1. ScZnAlC2 in P-4m2, at 4.5 GPa: DFT (PBEsol) relative volume change -3.285 %
2. Mg2SnGeO6 in R3, at 8 GPa: DFT (PBEsol) relative volume change -4.492 %
3. ordered Ge0.2Si0.8C in No. 160, at 1 gigapascals: rev-vdW-DF2 relative volume change -1.150 %
4. MoW2N3 in No. 139, at 6 gigapascals: DFT (r2SCAN) relative volume change -1.609 %
5. Zn2PI in No. 160, at 0.5 gigapascals: DFT (PBEsol) relative volume change -1.708 %
6. K2SbNbO6 in No. 123, at 15 gigapascals: DFT (PBEsol) relative volume change -6.882 %
7. SnCdO2 in No. 99, at 4.5 gigapascals: PBE+D3(BJ) relative volume change -10.60 %
8. CaTi2Pb2 in No. 129, at 2 gigapascals: DFT (PBEsol) relative volume change -3.121 %
9. Pd8Pb3Si in No. 187, at 4 gigapascals: DFT (r2SCAN) relative volume change -2.965 %
10. WCrO6 in No. 123, at 6 gigapascals: DFT (PBEsol) relative volume change -2.514 %
11. TiCoGa5 in P4/mmm, at 3 GPa: DFT (PBE) relative volume change -2.562 %
12. Ni2In3 in P-3m1, at 4 GPa: DFT (PBEsol) relative volume change -3.277 %
13. YInAlN3 in P4mm, at 12 GPa: DFT (PBEsol) relative volume change -5.716 %
14. HgZnS2 in P63mc, at 3 GPa: DFT (r2SCAN) relative volume change -4.128 %
15. MnGa2SiO6 in No. 187, at 6 gigapascals: DFT (PBEsol) relative volume change -4.062 %
16. SiGe5 in No. 119, at 1.5 gigapascals: DFT (PBEsol) relative volume change -1.931 %
17. Au2In in No. 194, at 10 gigapascals: DFT (r2SCAN) relative volume change -6.881 %
18. LiBiGe2O6 in No. 123, at 3 gigapascals: DFT (PBE) relative volume change -1.659 %
19. BiAlS3 in No. 161, at 1 gigapascals: DFT (PBEsol) relative volume change -1.552 %
20. Co2Pt3Si10 in No. 139, at 1.5 gigapascals: DFT (r2SCAN) relative volume change -0.822 %
21. InGa3Se3S in No. 156, at 2 gigapascals: PBE+D3(BJ) relative volume change -5.442 %
22. TaSbO5 in No. 107, at 5 gigapascals: DFT (PBEsol) relative volume change -3.897 %
23. CoNiAl2 in No. 123, at 6 gigapascals: DFT (PBEsol) relative volume change -3.037 %
24. La2CoNi in R3m, at 4 GPa: DFT (PBE) relative volume change -10.13 %